Calculations on off-center O on Pt's site in PtAl2 (Fm-3m) with PBEsol + defect scattering theory (remark: not checked against measurements) yield a residual resistivity in the dilute limit of 13.6 μΩ cm per at.%.

Calculations on AlN (wurtzite) (stress-free) with r2SCAN+rVV10 yield a density of 3.281 g/cm³, an effective polar phonon frequency (perpendicular to c) of 680 cm-1 and an effective polar phonon frequency (along c) of 623 cm-1.

Calculations on BCl3 adsorbed on methylated amorphous SiO2 as a model for SiOCH, with 2.8 Si–CH3 nm⁻² and 1.4 OH nm⁻² (1.45 nm² cell) with transition-state theory on optB88-vdW//r2SCAN+rVV10 (remark: not checked against measurements; one patch of a glass that a learned potential made; the slab may have a lower form) yield a log10 of the rate constant of molecular desorption in s⁻¹ (150 °C) of 12.8.

With scalar-relativistic LDA, we obtain for a neutral Ca atom interacting with a neutral Ba atom in vacuum (lowest electronic state found, spin-unrestricted) (remark: unlike r2SCAN's) a net number of unpaired spins (0.3 Å apart) of 2, a net number of unpaired spins (0.35 Å apart) of 4, a net number of unpaired spins (0.5 Å apart) of 2, a net number of unpaired spins (1 Å apart) of 2 and a net number of unpaired spins (1.4 Å apart) of 2.

With a mean-field microkinetic model on r2SCAN+rVV10//rev-vdW-DF2 (worse than guessing on published processes), we obtain for the Rh(C2H4)2(acac)/H2O thermal ALD process for Rh on Rh(111) (doses: 10 Pa for 2 s then 100 Pa for 10 s, with 5 s purges, acac: acetylacetonate) (remark: this model missed its lab check; the model has no sink for the precursor's carbon, so any that stays limits growth; the slab's lower magnetic state isn't used) a lowest temperature of the ALD window (scanned from 50 to 400 °C) of 325 °C.

With LAK on r2SCAN geometries, we obtain for an O atom (bonded to 4 Zn; 3.00 Å from the defect) at an O vacancy holding one H (charge -1; as H on metal; the missing O was bonded to 1 Ga and 2 Zn; nearest metals Zn at 1.6 Å, Zn at 1.7 Å, Zn at 2.1 Å, Zn at 2.2 Å and Zn at 3.3 Å) in amorphous In-Ga-Zn oxide (In:Ga:Zn = 1:1:4) (remark: such values missed their lab check; a learned potential made the glass; it may ionize in a larger cell; metals trap two of the electrons, and in HSE06 such forms are almost never as stable as charge +1; includes a lasting rearrangement of the glass) a quadrupole coupling C_Q of ¹⁷O of -1.73 MHz.

Calculations on Hf0.5Zr0.5O2 (polar orthorhombic Pca2₁) doped with Ga on 12.5% of the cation sublattice and charge-balanced by vacancies on 3.12% of O sites ((111) film at 0% biaxial strain, one quasi-random Hf14Zr14Ga4O62 cell, single domain, axis 1 the long one and 3 along the polarization as counted from fluorite) with LDA (remark: not checked against measurements) yield an elastic constant C44 of 71 GPa, an elastic constant C55 of 59 GPa and an elastic constant C66 of 87 GPa.

With RPBE, we obtain for Si solute at the Σ3 (112)[1-10] STGB in fcc Al (one solute atom per 0.78 nm²) (remark: only its sign in r2SCAN was checked against measurements) a Rice-Wang change in the work of separation per solute atom (negative if embrittling) (solute left where the cleavage finds it) of 0.04 eV.

Calculations on the surface reaction SiH4(ads) + F(ads) → SiH3(ads) + HF(ads) on Si-terminated C49 TiSi2(021) (a < c < b setting) with rev-vdW-DF2 (remark: not checked against measurements) yield a reaction energy (each species adsorbed separately) of 0.35 eV.

With ωB97X-D3(BJ), we obtain for the gas-phase oxidative addition W(CO)5 + CH3OH → WH(CH3O)(CO)5 a Hirshfeld charge on the W in the first reactant of 0.13 e, a O-H distance (reacting bond in the second reactant) of 0.96 Å, a O-H Mayer bond order (reacting bond in the second reactant) of 0.98 and a Hirshfeld charge on the O in the second reactant of -0.26 e.

With transition-state theory on optB88-vdW//r2SCAN+rVV10, we obtain for the reaction SiMe3(OMe) → C4H11OSi* + H* (by C-H scission; SiMe3(OMe) = methoxytrimethylsilane) on clean (111) facet of Cu (0.88 nm² cell, gas at 10 Pa) (remark: r2SCAN+rVV10 missed its lab check on sticking probabilities; assumes that the H is carried off) a log10 of the net rate per site in s⁻¹, ignoring competing reactions (150 °C) of -9.4, a log10 of the net rate per site in s⁻¹, ignoring competing reactions (250 °C) of -7.8, a log10 of the net rate per site in s⁻¹, ignoring competing reactions (350 °C) of -6.6 and a log10 of the net rate per site in s⁻¹, ignoring competing reactions (450 °C) of -5.8.

Calculations on Ni3Sn-type AlLa3 (P6_3/mmc) (r2SCAN structure) with r2SCAN + SOC yield a product ρλ of resistivity and mean free path (constant mean free path, along a) of 13.3 ×10⁻¹⁶ Ω m², a product ρλ of resistivity and mean free path (constant mean free path, along c) of 21.5 ×10⁻¹⁶ Ω m² and a product ρλ of resistivity and mean free path (constant mean free path, from the conductivity's mean over directions) of 15.3 ×10⁻¹⁶ Ω m².

Calculations on a Ga atom (bonded to 5 O; 3.15 Å from the defect) at an O vacancy (charge +2; the missing O was bonded to 3 In and 1 Ga; nearest metals In at 2.1 Å, Ga at 2.1 Å, In at 2.4 Å, In at 2.7 Å and Ga at 3.1 Å) in amorphous In-Ga-O with In:Ga = 2:1 with r2SCAN (remark: such values missed their lab check; a learned potential made the glass) yield a quadrupole coupling C_Q of ⁷¹Ga of -22.6 MHz and a field-gradient asymmetry η of 0.64.

Calculations on a F-on-O substitution neighboring a missing O atom (F_{O}–v_{O}) in tetragonal rutile SnO2 (charge +1, atom: Sn with 4 O at 2.04 to 2.11 Å and 1 F at 2.27 Å, 1.9 Å from the defect) with r2SCAN yield a Bader charge of Sn (ground state) of 2.01 e and a change in the Bader charge of Sn (from the perfect crystal) of -0.57 e.

Calculations on slip by 1/3[-12-10] on (10-10) in Ru (P63/mmc) with PBEsol on r2SCAN geometries (remark: not checked against measurements) yield a unstable stacking fault energy (also relaxed sideways) of 1235 mJ/m².

Calculations on clean amorphous Al2O3 with adsorbed SiCl4 (coverage 0.90 per nm², intact) with r2SCAN+rVV10 (remark: not checked against measurements; one small patch, and a learned potential made the glass; at best metastable, as a reacted form is lower in r2SCAN+rVV10) yield an adsorption energy (negative if bound) of -0.65 eV.

Calculations on *Ir(C2H4) → *Ir + *C2H4 on Ir(111) with r2SCAN+rVV10//rev-vdW-DF2 (remark: this method puts whole depositions too far uphill) yield a reaction energy (each species adsorbed separately) of 0.74 eV.

Calculations on the reaction [C6H4N3]* + Hf(NMe2)4 → NMe2* + [C6H4N3]Hf(NMe2)3 (Hf(NMe2)4 = tetrakis(dimethylamido)hafnium) at a full inhibitor layer of benzotriazole (bound by benzotriazole + NH2* → C6H4N3* + NH3; 3.4 per nm²), less one molecule per cell, on amorphous Si3N4 with 4.3 NH2 and 4.3 NH per nm² (1.16 nm² cell, gas at 10 Pa) with transition-state theory on ωB97M-V//r2SCAN+rVV10 (remark: not checked against measurements; from a constrained structure, not a true saddle; its edge-sharing tetrahedra may be unusually reactive; one patch of a glass that a learned potential made; the slab has a lower form; the top may be a constrained point on the way into the layer; with estimated vibrations) yield a log10 of the net rate per site in s⁻¹, ignoring competing reactions (150 °C) of -13.6, a log10 of the net rate per site in s⁻¹, ignoring competing reactions (250 °C) of -12.3 and a log10 of the net rate per site in s⁻¹, ignoring competing reactions (350 °C) of -11.4.

Calculations on an H atom (neighbours Zn at 1.59 Å (which has 3 O), Zn at 1.68 Å (3 O); nearest O at 2.51 and 2.57 Å) at an O vacancy holding one H (charge 0; as H on metal; the missing O was bonded to 2 In and 2 Zn; nearest metals Zn at 1.7 Å, Zn at 1.7 Å, In at 2.7 Å, Ga at 3.0 Å and In at 3.2 Å) in amorphous InGaZnO4 (cooled at 270 K/ps) with LAK on r2SCAN geometries (remark: not checked against measurements; a learned potential made the glass; the structure isn't a minimum in HSE06; it may ionize in a larger cell; this form is never the stable one in HSE06) yield an isotropic ¹H hyperfine coupling of 8.9 MHz, a principal ¹H hyperfine value (smallest in size) of 7.5 MHz, a principal ¹H hyperfine value (middle in size) of 8.3 MHz and a principal ¹H hyperfine value (largest in size) of 10.8 MHz.

Calculations on zirconium oxide (Zr3O) (R-3c) (r2SCAN structure) with r2SCAN + SOC + Boltzmann transport with a constant mean free path (remark: the same calculation in r2SCAN missed its lab check; so anisotropic that a polycrystal's value can lie far from the mean) yield an apparent carrier density from the size of the mean Hall coefficient at 295 K of 1.23 ×10²² cm⁻³ and a Hall mobility at 295 K per nm of mean free path of 1.48 cm²/(V s).

Calculations on an Al-on-Ga substitution neighboring a missing Ga atom (Al_{Ga}–v_{Ga}) in monoclinic Ga2O3 (charge -1, spin 1, on the Ga site with 4 O at a mean 1.84 Å and the Ga site with 4 O at a mean 1.84 Å, about C2h symmetry) with DD-PBE0 on HSE06 geometries yield a net spin on all the Al atoms of 0.00 electrons, a net spin on all the Ga atoms of -0.03 electrons and a net spin on all the O atoms of 2.03 electrons.

Calculations on V-doped 2H-MoS2 (P63/mmc) with 2% of Mo sites substituted (3.7×10²⁰ cm⁻³) (bulk layered crystal, periodic array of neutral dopants, at the undoped r2SCAN+rVV10 lattice, no spin-orbit coupling) with TASK on r2SCAN+rVV10 geometries (remark: the same calculation in HSE06 missed its lab check) yield an optical effective mass (undoped host with as many holes in rigid bands) of 0.752 m_e and a unscreened plasma energy (undoped host with as many holes in rigid bands) of 0.823 eV.

With HSE06, we obtain for a Mn-on-Mg substitution (Mn_{Mg}) in magnesium oxide (MgO) (in its lowest form at each charge) (remark: the supercell may bias an open shell's anisotropy; not checked against measurements) a change in formation energy at a hydrostatic volume change of -1.5% (charge +1, Fermi level at the valence band top) of 10 meV, a change in formation energy at a hydrostatic volume change of +1.5% (charge +1, Fermi level at the valence band top) of -10 meV, a change in formation energy at -2% biaxial strain in the (001) plane in the most favourable orientation (charge +1, Fermi level at the valence band top) of -55 meV, a change in formation energy at +2% biaxial strain in the (001) plane in the most favourable orientation (charge +1, Fermi level at the valence band top) of -55 meV, a change in formation energy at -1% strain under uniaxial stress along [110] in the most favourable orientation (charge +1, Fermi level at the valence band top) of 8 meV and a change in formation energy at +1% strain under uniaxial stress along [110] in the most favourable orientation (charge +1, Fermi level at the valence band top) of 26 meV.

With rev-vdW-DF2//r2SCAN+rVV10, we obtain for the reaction MoCl5 → MoCl4* + Cl* at a full inhibitor layer of pyridine (bound by pyridine → C5H4N* + ½ H2; 4.5 per nm²) on pristine (100) surface of TiN (1.78 nm² cell) (remark: not checked against measurements) a reaction energy (from the separated reactants to the adsorbed products) of -1.90 eV.

With optB86b-vdW, we obtain for a bilayer of WSSe (Se-W-S from the bottom) on MoSe2 in AbA BcB stacking (sites lettered from the bottom, anions in capitals, strained to a common lattice) (remark: not checked against measurements; sensitive to the choice of valence shells) an interlayer spacing between the facing atomic planes of 3.217 Å.

Calculations on Li on Mo's site in Mo (Im-3m) with PBEsol on r2SCAN geometries (remark: not checked against measurements) yield a solution energy (against bulk Li) of 1.14 eV.

With r2SCAN, we obtain for an O atom (neighbours In at 2.06 Å (which has 6 O), In at 2.09 Å (4 O), In at 2.12 Å (6 O); 3.33 Å from the defect) at an O vacancy holding one H (charge 0; as H on metal; the missing O was bonded to 2 In and 2 Ga; nearest metals In at 1.7 Å, Zn at 1.8 Å, Ga at 2.2 Å, Ga at 3.2 Å and Ga at 3.6 Å) in a-InGaZnO (In:Ga:Zn = 2:3:1) (remark: a learned potential made the glass; it may ionize in a larger cell; this form is never the stable one in HSE06) a net s spin on the atom (in its PAW sphere) of 0.006 electrons and a net p spin on the atom (in its PAW sphere) of 0.051 electrons.

Calculations on GaAs (F-43m) with Ge on 6.25% of the Ga sites (1.4×10²¹ cm⁻³) (periodic array of neutral dopants, at the undoped r2SCAN lattice, no spin-orbit coupling) with TASK on r2SCAN geometries (remark: not checked against measurements) yield a shift of the valence band edge on doping (aligned at the host's cores) of -0.056 eV, a spectral weight kept by the valence band edge of 100 %, a share of the valence band edge on Ge of 1.1 %, a shift of the conduction band edge on doping (aligned at the host's cores) of -0.326 eV, a spectral weight kept by the conduction band edge of 80 % and a share of the conduction band edge on Ge of 11 %.

With HSE06+rVV10 on r2SCAN+rVV10 geometries, we obtain for one Ir atom on free-standing monolayer 1H-WSe2 with two Se vacancies, one in each face and as close as they can be (remark: the same calculation in r2SCAN+rVV10 missed its lab check) a binding energy (at its deepest site, against the free atom, positive if bound) of 5.37 eV, an energy relative to the free atom (at the transition state for passing through) of -4.53 eV, an energy relative to an adatom on the pristine sheet (at its deepest site) of -2.87 eV and an energy relative to an adatom on the pristine sheet (at the transition state for passing through) of -2.03 eV.

Calculations on the reaction NH3(g) + H* → NH2* + H2(g) (exchange with a surface group; the two bonds swap partners) at a surface Si atom on H-covered 4H-SiC(0001) (0.98 nm² cell) with ωB97M-V//r2SCAN+rVV10 with a CCSD(T) cluster correction (remark: not checked against measurements) yield an activation barrier (from the adsorbed state) of 1.71 eV, a transition-state energy (relative to the separated reactants) of 1.59 eV, a reverse barrier (from the adsorbed products) of 2.17 eV and an overall barrier (largest rise from any state to a later one, desorption included) of 1.71 eV.

Calculations on Hf-substituted perovskite SrTiO3 (1 Hf on Ti sites per 4 formula units) ((110) film at +2% biaxial strain, space group P1, pseudocubic axes a ≤ b, single domain at 0 K and fixed strain) with LDA (remark: the same calculation in r2SCAN+rVV10 missed its lab check; for one orientation of the dopants; seems to include a switch that may be irreversible; the cell is polar, so this may be a frozen ferroelectric's response; omits the quantum motion that keeps real SrTiO3 non-polar) yield a permittivity between fields of ±1 MV/cm (normal to the film) of 172, a polarization induced by 1 MV/cm (normal to the film, in the stiffer sense) of 14.89 μC/cm² and an energy density stored at 1 MV/cm (normal to the film, in the stiffer sense) of 4.74 J/cm³.

Calculations on an O atom (bonded to 2 In and 1 Ga; 3.97 Å from the defect) at interstitial H (charge -1; as H on metal; nearest metals In at 1.8 Å, Ga at 2.1 Å, Ga at 3.1 Å, Ga at 3.4 Å and Ga at 3.7 Å) in amorphous In-Ga-O with In:Ga = 1:2 with HSE06 on r2SCAN geometries (remark: such values missed their lab check; a learned potential made the glass; usually not the lowest form at this charge) yield a quadrupole coupling C_Q of ¹⁷O of 4.51 MHz.